Computed values

Q: What does r²SCAN on r²SCAN+rVV10 geometries give for 2H-WSe₂:P (P63/mmc, [P] = 6.7×10²⁰ cm⁻³, 2.08% of Se sites) (layered bulk crystal, periodic neutral dopants, pristine r2SCAN+rVV10 cell, no SOC) (remark: not checked against measurements; the sampled k-points may miss some valleys)?
A: The E_VBM − E_F is 0.286 eV and the Fermi level position below the conduction band minimum is 1.338 eV.

Task: estimate the TASK on r²SCAN geometries result for cubic BN (F-43m) doped with Be on 3.12% of the B sites (2.7×10²¹ cm⁻³) (regularly spaced neutral dopants, constrained to the pristine r2SCAN cell, no SO coupling) (remark: not checked against measurements).
Answer: E_VBM − E_F 0.297 eV and Fermi level position below the conduction band minimum 5.725 eV

Q: What does TASK on r²SCAN geometries give for GaAs (F-43m) with Hg replacing 3.12% of the Ga atoms (6.9×10²⁰ cm⁻³) (regularly spaced neutral dopants, constrained to the pristine r2SCAN cell, no SO coupling) (remark: not checked against measurements)?
A: The E_VBM − E_F is 0.211 eV and the Fermi level position below the conduction band minimum is 1.628 eV.